Pb2TcTh6 in P-62m by r2SCAN → ħω_p 2.92 eV, square root of the mean-square Fermi velocity 3.19 ×10⁵ m/s, interconnect figure of merit ρλ 19.7 ×10⁻¹⁶ Ω m², minimum plasma frequency 2.35 eV, maximum Drude plasma frequency 3.80 eV, electrical resistivity times electron mean free path (ρ·λ) for transport along the best axis 12.2 ×10⁻¹⁶ Ω m²
CaPtSi in P21/c by r2SCAN → ħω_p 2.68 eV, square root of the mean-square Fermi velocity 5.15 ×10⁵ m/s, interconnect figure of merit ρλ 36.9 ×10⁻¹⁶ Ω m², minimum plasma frequency 2.02 eV, maximum Drude plasma frequency 3.04 eV, electrical resistivity times electron mean free path (ρ·λ) for transport along the best axis 30.4 ×10⁻¹⁶ Ω m²
InIr3Te5 in P2/m by r2SCAN → ħω_p 1.99 eV, square root of the mean-square Fermi velocity 4.10 ×10⁵ m/s, interconnect figure of merit ρλ 52.4 ×10⁻¹⁶ Ω m², minimum plasma frequency 1.19 eV, maximum Drude plasma frequency 2.47 eV, electrical resistivity times electron mean free path (ρ·λ) for transport along the best axis 33.0 ×10⁻¹⁶ Ω m²
Hf3CuAl3Si2 in P-62m by r2SCAN → ħω_p 1.76 eV, square root of the mean-square Fermi velocity 3.33 ×10⁵ m/s, interconnect figure of merit ρλ 56.3 ×10⁻¹⁶ Ω m², minimum plasma frequency 1.74 eV, maximum Drude plasma frequency 1.77 eV, electrical resistivity times electron mean free path (ρ·λ) for transport along the best axis 55.0 ×10⁻¹⁶ Ω m²
CaY3Co in Pm-3m by r2SCAN → ħω_p 2.32 eV, square root of the mean-square Fermi velocity 2.20 ×10⁵ m/s, interconnect figure of merit ρλ 22.4 ×10⁻¹⁶ Ω m²
InNdRh in P-62m by r2SCAN → ħω_p 3.35 eV, square root of the mean-square Fermi velocity 3.71 ×10⁵ m/s, interconnect figure of merit ρλ 17.6 ×10⁻¹⁶ Ω m², minimum plasma frequency 2.82 eV, maximum Drude plasma frequency 4.22 eV, electrical resistivity times electron mean free path (ρ·λ) for transport along the best axis 11.3 ×10⁻¹⁶ Ω m²
Ga4IrRh3 in P4/mmm by r2SCAN → ħω_p 5.05 eV, square root of the mean-square Fermi velocity 5.86 ×10⁵ m/s, interconnect figure of merit ρλ 14.4 ×10⁻¹⁶ Ω m²
ScMnRu2C in P4/mmm by r2SCAN → ħω_p 3.59 eV, square root of the mean-square Fermi velocity 3.99 ×10⁵ m/s, interconnect figure of merit ρλ 16.4 ×10⁻¹⁶ Ω m², minimum plasma frequency 3.21 eV, maximum Drude plasma frequency 4.25 eV, electrical resistivity times electron mean free path (ρ·λ) for transport along the best axis 12.1 ×10⁻¹⁶ Ω m²
Ga3SiSr2 in P-6m2 by r2SCAN → ħω_p 3.52 eV, square root of the mean-square Fermi velocity 5.66 ×10⁵ m/s, interconnect figure of merit ρλ 23.7 ×10⁻¹⁶ Ω m², minimum plasma frequency 1.59 eV, maximum Drude plasma frequency 4.16 eV, electrical resistivity times electron mean free path (ρ·λ) for transport along the best axis 17.3 ×10⁻¹⁶ Ω m²
CuGeY2 in P2_1/m by r2SCAN → ħω_p 2.23 eV, square root of the mean-square Fermi velocity 2.94 ×10⁵ m/s, interconnect figure of merit ρλ 32.2 ×10⁻¹⁶ Ω m², minimum plasma frequency 1.96 eV, maximum Drude plasma frequency 2.44 eV, electrical resistivity times electron mean free path (ρ·λ) for transport along the best axis 28.3 ×10⁻¹⁶ Ω m²
N4Pu2U in Pbam by r2SCAN → ħω_p 0.98 eV, square root of the mean-square Fermi velocity 0.80 ×10⁵ m/s, interconnect figure of merit ρλ 43.4 ×10⁻¹⁶ Ω m², minimum plasma frequency 0.70 eV, maximum Drude plasma frequency 1.15 eV, electrical resistivity times electron mean free path (ρ·λ) for transport along the best axis 31.7 ×10⁻¹⁶ Ω m²
Nb3Se2Te4 in P3m1 by r2SCAN+rVV10 → ħω_p 1.25 eV, square root of the mean-square Fermi velocity 1.96 ×10⁵ m/s, interconnect figure of merit ρλ 70.3 ×10⁻¹⁶ Ω m², minimum plasma frequency 0.09 eV, maximum Drude plasma frequency 1.54 eV, electrical resistivity times electron mean free path (ρ·λ) for transport along the best axis 46.9 ×10⁻¹⁶ Ω m²